DFT results

| compound | symmetry | case | functional | ionization energy [eV] |
|---|---|---|---|---|
| ScInO3 | R3c | (11-20) surface, 10.8 Å film | PBEsol | 6.6 |